Simulation summary

TiTaSi4 (space group No. 38), neutral tantalum antisite on the silicon site (site 3 of 4), 30-atom cell / DFT (PBEsol) / mean outward NN displacement Δr around the defect: 0.075 Å / displacement d_max of the most displaced host atom: 0.208 Å
Hf3SSe5 (space group No. 156), neutral sulfur vacancy, 36-atom cell / r²SCAN+D3(BJ) / mean outward NN displacement Δr around the defect: 0.079 Å / displacement d_max of the most displaced host atom: 0.080 Å
Pt3Au (space group C2/c), neutral Pt-on-Au antisite, 32-atom cell / DFT (PBEsol) / mean outward NN displacement Δr around the defect: -0.015 Å / displacement d_max of the most displaced host atom: 0.027 Å
ordered Sn0.5Ge0.5S0.5Se0.5 (space group No. 160), neutral selenium antisite on the tin site, 28-atom cell / DFT (PBEsol) / mean outward NN displacement Δr around the defect: 0.185 Å / displacement d_max of the most displaced host atom: 0.593 Å
Ti2Ag (space group No. 139), neutral titanium vacancy, 27-atom cell / DFT (PBE) / mean outward NN displacement Δr around the defect: -0.023 Å / displacement d_max of the most displaced host atom: 0.077 Å
HfZrO4 (space group Cmmm), neutral Zr vacancy, 24-atom cell / DFT (PBE) / mean outward NN displacement Δr around the defect: 0.181 Å / displacement d_max of the most displaced host atom: 0.196 Å
CdMgSSe (space group R3m), neutral S-on-Se antisite, 28-atom cell / DFT (PBE) / mean outward NN displacement Δr around the defect: -0.093 Å / displacement d_max of the most displaced host atom: 0.098 Å
Cd3HgSe2Te2 (space group P3m1), neutral Cd vacancy (site 3 of 3), 32-atom cell / DFT (PBEsol) / mean outward NN displacement Δr around the defect: -0.184 Å / displacement d_max of the most displaced host atom: 0.369 Å
NbW2Mo2 (space group No. 107), neutral tungsten vacancy (8-fold site), 25-atom cell / DFT (PBE) / mean outward NN displacement Δr around the defect: -0.019 Å / displacement d_max of the most displaced host atom: 0.025 Å
pyrite-type ZnSe2, neutral selenium antisite on the zinc site, 24-atom cell / DFT (PBEsol) / mean outward NN displacement Δr around the defect: 0.116 Å / displacement d_max of the most displaced host atom: 0.117 Å
Ti4CN3 (space group R-3m), neutral N vacancy (site 1 of 2), 32-atom cell / DFT (PBEsol) / mean outward NN displacement Δr around the defect: 0.060 Å / displacement d_max of the most displaced host atom: 0.066 Å
ordered Sc0.5Al0.5N (space group No. 115), neutral scandium vacancy, 32-atom cell / DFT (PBE) / mean outward NN displacement Δr around the defect: 0.178 Å / displacement d_max of the most displaced host atom: 0.235 Å